First-principles data

## BaMgZnGa (R3m)
DFT (r2SCAN) results
on-site magnetic moment m_Ba: 0.08 μ_B
on-site magnetic moment m_Zn: 0.05 μ_B
on-site magnetic moment m_Ga: 0.05 μ_B

## YSc4Mg (P4/mmm)
DFT (r2SCAN) results
on-site magnetic moment m_Y: -0.48 μ_B

## CoNiSi (Pnma)
DFT (r2SCAN) results
on-site magnetic moment m_Co: 0.80 μ_B
on-site magnetic moment m_Ni: -0.13 μ_B
on-site magnetic moment m_Si: -0.03 μ_B

## K2NaPuF8 (I4/mmm)
DFT (r2SCAN) results
on-site magnetic moment m_Pu: 2.76 μ_B

## Eu3U2O10 (C2/m)
DFT (r2SCAN) results
on-site magnetic moment m_U: 0.23 μ_B

## FeCoRuGe (F-43m)
DFT (r2SCAN) results
on-site magnetic moment m_Fe: 3.14 μ_B
on-site magnetic moment m_Co: 1.54 μ_B
on-site magnetic moment m_Ru: 0.50 μ_B

## Cu3Se2 (P-421m)
DFT (r2SCAN) results
on-site magnetic moment m_Se: 0.08 μ_B

## Cs4EuSn3Se9 (R3)
r2SCAN+rVV10 results
on-site magnetic moment m_Eu: 6.79 μ_B

## TaCrPt6 (P4/mmm)
DFT (r2SCAN) results
on-site magnetic moment m_Ta: 0.07 μ_B
on-site magnetic moment m_Cr: 3.46 μ_B

## Sc7Hf (Fm-3m)
DFT (r2SCAN) results
on-site magnetic moment m_Hf: 0.20 μ_B

## BaEuZnTe3 (Cmcm)
r2SCAN+rVV10 results
on-site magnetic moment m_Eu: 6.88 μ_B

## K2Au2USe4 (C2/m)
r2SCAN+rVV10 results
on-site magnetic moment m_U: 2.04 μ_B